Computed values

HISS predicts that the (10$\bar{1}$0) face of hexagonal K$_{2}$NaBi in P6$_{3}$/mmc, no. 194 (4.9 Å slab) has a calculated bandgap energy of 0.53 eV.
HISS gives the (10-11) surface of Ta6Zn7 in R-3m (12.8 Å film) a calculated bandgap energy of 0.00 eV.
r2SCAN+rVV10 predicts that the (110) face of tetragonal CrRh in P4/mmm, no. 123 (9.2 Å slab) has a calculated bandgap energy of 0.00 eV.
r2SCAN+D3(BJ) predicts that monoclinic NbMo$_{2}$Se$_{4}$Te$_{2}$ in Cm, no. 8 has a calculated bandgap energy of 0.00 eV.
r2SCAN+D4 gives the (11$\bar{2}$0) face of rhombohedral BaZn$_{2}$Al in R3m, no. 160 (8.7 Å slab) a calculated bandgap energy of 0.00 eV.
HISS predicts that the (11-20) surface of Sc4C2F in R-3m (4.9 Å film) has a calculated bandgap energy of 0.00 eV.
r2SCAN+rVV10 gives monoclinic Rb$_{2}$HOCl in P2$_{1}$/m, no. 11 a calculated bandgap energy of 4.02 eV.
HSEsol gives a sheet of InClBr2 in C2 (2 layers) a calculated bandgap energy of 4.19 eV.
HSE06 hybrid DFT gives the (10$\bar{1}$0) face of trigonal NiAgCu$_{4}$ in P$\bar{3}$m1, no. 164 (6.7 Å slab) a calculated bandgap energy of 0.00 eV.
HSE12s predicts that LaYO2 in R-3m has a calculated bandgap energy of 0.00 eV.
SG4 predicts that the (010) face of orthorhombic CsKC$_{2}$ in Pnma, no. 62 (11.7 Å slab) has a calculated bandgap energy of 2.43 eV.
r2SCAN+rVV10 gives monoclinic Pt$_{3}$AgCu$_{8}$ in C2/m, no. 12 a calculated bandgap energy of 0.00 eV.